Calculated properties

compound & space group & case & theory & remark & result \\
\hline
ordered Mo0.25W0.75S2 & R3m, rhombohedral & sheet, 2 layers & GGA-PBEsol & doubtful & IP 5.31 eV \\
Ni2MnGa & - & (100) film, about 8 Å thick ({110} on the underlying tetragonal axes), with Re for the outermost Mn & GGA-PBEsol & - & electronic density of states near the Fermi level (within about 0.2 eV) 1.022 states/eV per atom; spin polarization P close to the Fermi level 14.45 %; largest on-site spin moment 3.059 μB \\
MgZn3O4 & Pm-3m & - & PET-OMat-S (machine-learned potential) & - & energy of mixing ΔE_mix (reference states: MgO and ZnO, both in space group Fm-3m) -5.502 meV atom⁻¹ \\
Fe2Ni2AuCu & Pm, monoclinic & neutral Au-site vacancy, 36-atom cell, from the pure elements & r2SCAN+rVV10 & doubtful: it includes the strain energy of another functional's geometry & defect formation energy 1.30 eV \\
TaNbO5 & Pmm2, orthorhombic & neutral F in an interstitial position, 28-atom cell, from the pure elements & GGA-PBE & doubtful: the run may have ended in a false, metastable or unconverged electronic or spin state & defect formation energy -0.93 eV \\
Ca2NbTiO6 & P4/mmm, tetragonal & - & GGA-PBE & - & electronic density of states near the Fermi level (within about 0.4 eV) 0.210 states/eV per atom \\
(0001)-oriented ilmenite-type zinc metastannate surface & R-3, rhombohedral & 14.0 Å film & SevenNet-l3i5 (machine-learned potential) & - & surface formation energy 0.33 J/m2 \\
Ni2ZnGe & Fm-3m & neutral Ni vacancy, 32-atom cell & r²SCAN & - & electronic density of states near the Fermi level (within about 0.4 eV) 0.480 states/eV per atom \\